Computed values

Within r2SCAN meta-GGA, an In atom (bonded to 6 O; to 5 O without the defect; 2.78 Å from the defect) at an O vacancy holding two H (charge +2; as one H on metal and a hydroxyl; the missing O was bonded to 4 In; nearest metals In at 2.0 Å, In at 2.1 Å, In at 2.4 Å, In at 2.6 Å and In at 3.5 Å) in amorphous indium-zinc oxide (1:1 In:Zn) (remark: not checked against measurements; a learned potential made the glass; without the cell's charged background, about 0.2 eV higher per unit of positive charge; with the core hole its sign may differ) is found to have an initial-state In 1s core-level binding energy shift relative to the In average in the defect-free film of 0.05 eV and an In 1s binding energy shift in the initial-state approximation, relative to the same atom without the defect of 0.19 eV.

Butanal adsorbed on bare Pt(111) slab (1.07 nm² cell) was studied in r²SCAN+rVV10 (remark: its electronic state is in doubt), where its shortest distance from the molecule's O to the surface's Pt equals 2.03 Å, its shortest distance from the molecule's C to the surface's Pt equals 2.16 Å, its Δd$_{max}$(C–O)/d$_0$ upon adsorption equals 11 % and its net molecular charge in the adsorbed state (Bader partitioning) equals -0.20 e.

Within r²SCAN+rVV10, the band of the bend of OH bonded to Si (mixed with the bend of OH bonded to Hf and Si; Si-O stretch of OH bonded to Si; the 2nd highest in wavenumber of 3 such; one mode per cell) at the reacting site after the step O-H* + Hf(OMe)4 → O-Hf(OMe)3* + MeOH on α-cristobalite SiO2(101) with 4.9 single silanols per nm² (1.6 nm² cell) (remark: not checked against measurements; the product may have lower forms) is found to have an IR intensity per cell with the field normal to the surface of 1.8 km/mol.

Within HSE06 on r²SCAN geometries, a Zn atom (neighbours O at 1.97, 1.97 and 2.27 Å; nearest metal Zn at 2.62 Å; 1.92 Å from the defect) with the most spin in its sphere at an O vacancy holding one H (charge 0; as H on metal; the missing O was bonded to 4 Zn; nearest metals Zn at 1.9 Å, Zn at 1.9 Å, Zn at 1.9 Å, Zn at 2.7 Å and Zn at 2.9 Å) in amorphous gallium-zinc oxide (1:5 Ga:Zn) (remark: not checked against measurements; a learned potential made the glass; it may ionize in a larger cell; the isotropic part lacks core polarization; this form is never the stable one in HSE06) is found to have an a$_{iso}$(⁶⁷Zn) of 395 MHz, a ⁶⁷Zn hyperfine coupling A$_{xx}$ (smallest-magnitude principal value) of 382 MHz, an intermediate-magnitude ⁶⁷Zn A-tensor principal component of 386 MHz and a largest-magnitude principal value of the ⁶⁷Zn hyperfine tensor of 415 MHz.

N$_2$(a) → 2 N(a) over Mo(321) was studied in r²SCAN+rVV10//rev-vdW-DF2 (remark: the same calculation in rev-vdW-DF2 missed its lab check), where its activation energy from the adsorbed reactant equals 0.23 eV and its E$_{TS}$ relative to the gas-phase reactant equals -1.80 eV.

N on Si's site in diamond cubic Si (space group Fd-3m) (charge 0, spin 1/2, about C3v symmetry, nucleus: Si with 4 Si at 2.35 to 2.36 Å, 5.83 Å from the atom with the most spin, mean of 3 alike) was studied in HSE06 hybrid DFT (remark: the isotropic part lacks core polarization), where its ²⁹Si isotropic hyperfine coupling constant equals -17.7 MHz and its anisotropic ²⁹Si hyperfine constant b (A∥ = a + 2b) equals -1.98 MHz.

Within transition-state theory on rev-vdW-DF2//r²SCAN+rVV10, (cyclopentadienyl)trimethoxohafnium adsorbed on bare Co(0001) slab (0.84 nm² cell, gas at 10 Pa) (remark: this method missed its lab check on desorption; crowded by its periodic images) is found to have a log10(equilibrium coverage) of the molecularly adsorbed species at 250 °C, as a fraction of sites and with reactions neglected of -3.2.

Within r²SCAN on HSE06 geometries, N-site P in β-silicon nitride (charge -1, spin 1/2, on the N site with 3 Si at a mean 1.74 Å, about C1 symmetry, nucleus: Si with 3 N at 1.75 to 1.76 Å, 1 P at 2.18 Å and 1 Si at 2.45 Å, with the most spin) (remark: this charge is never the stable one; the isotropic part lacks core polarization) is found to have a ²⁹Si isotropic hyperfine coupling constant of -282 MHz and an anisotropic ²⁹Si hyperfine constant b (A∥ = a + 2b) of -34.5 MHz.

Within PBE0-D3(BJ)/SMD//B3LYP-D4, hydrolysis of the Ga–As bond in the GaAs cluster model Ga(OH)$_2$(H$_2$O)-AsH$_2$ by H2O in aqueous solution (no further explicit waters, etchant at 1 mol/L, hydrolysis) (remark: this method missed its lab check; the metal has fewer neighbors than in many solids, so may react far more easily than its film; the metal may hold too few waters; ωB97M-V's barriers on metals are below measured ones) is found to have a Gibbs free energy barrier at 25 °C (largest rise from the reactants or any preceding minimum) of 81.9 kJ mol⁻¹ and a log₁₀(k$_{TST}$/s⁻¹) per bond (pure H₂O, 25 °C) of -1.6.

thermal ALD of Ru on Ru(0001) from Ru(C6H6)(chd), then O2 (doses: 10 Pa for 2 s then 100 Pa for 10 s, with 5 s purges, chd: 1,3-cyclohexadiene) was studied in a mean-field microkinetic model on r²SCAN+rVV10//rev-vdW-DF2 (worse than guessing on published processes) (remark: this model missed its lab check; depends on steps whose barriers are unknown; the model has no sink for the precursor's carbon, so any that stays limits growth; no sign that the precursor is stable), where its T$_{max}$ of the ALD window (temperature scan from 50 to 400 °C) equals 400 °C.

A surface Zn atom (bonded to 4 O; 1.6 Å below the adsorbate-free surface's top heavy atom) beside reacted Ta(NMe2)5 (split into C8H24N4Ta (on Ga and O) and C2H6N (on Ga)) on bare amorphous InGaZnO4 (coverage 0.86 per nm²) was studied in PBEsol ΔSCF on r²SCAN+rVV10 geometries (remark: its lab check passed, but had no case like this; one small patch, and a learned potential made the glass; other products may be lower), where its Zn 2p3/2 relative binding energy (substrate line set to zero) equals -0.09 eV.

Within harmonic transition-state theory on r²SCAN+rVV10//rev-vdW-DF2, HN(CH$_3$)$_2$* → N(CH$_3$)$_2$* + H* on Si-terminated tetragonal MoSi$_2$(112) with 14.5 preadsorbed Si atoms/nm² (1.24 nm² cell) (remark: the same calculation in rev-vdW-DF2 missed its lab check on clean surfaces' barriers; the surface itself rearranges; the layer rearranges into a higher form than its reference, and a lower one may exist; the layer is metastable) is found to have a decadic logarithm of the forward rate coefficient in s⁻¹ at 200 °C of 7.0, a decadic logarithm of the forward rate coefficient in s⁻¹ at 300 °C of 8.1 and a decadic logarithm of the forward rate coefficient in s⁻¹ at 400 °C of 8.8.

Within r²SCAN-D4//ωB97X-D3(BJ), the gas-phase dissociation ScCl3(CO) → ScCl2(CO) + Cl (remark: not checked against measurements) is found to have a 0 K bond dissociation energy of 4.64 eV.

SiGe:Bi (F-43m, N_Bi = 2.2×10²⁰ cm⁻³, 0.926% of Si sites) (ordered alloy, periodic array of neutral dopants, at the undoped r2SCAN lattice, no spin-orbit coupling) was studied in LAK on r²SCAN geometries (remark: not checked against measurements), where its free-electron density normalized to the dopant density (n/N$_{dop}$) equals 1.

Within HSE06 hybrid DFT, oxygen vacancy with 2 incorporated hydrogen atoms near the interface of amorphous Al$_2$O$_3$ on amorphous InGaZn$_4$O$_7$ (5.2 Å into the amorphous Al2O3 from interface 1) (remark: one site in one model; a metastable level; this method missed its lab check) is found to have a +1/0 CTL referenced to the VBM of amorphous InGaZn$_4$O$_7$ of 0.46 eV.

Si-site Co in zinc-blende silicon carbide (charge +1, no free-carrier scattering, 1e20 defects/cm³) was studied in r²SCAN + T-matrix and Boltzmann transport (remark: this method missed its lab check on dopants that give free carriers; the defect's scattering is probably a little low; may not be converged in the phonon mesh), where its drop in κ$_{lat}$ at room temperature equals 46 % and its increase in inverse thermal conductivity at room temperature equals 1.7 m K/kW.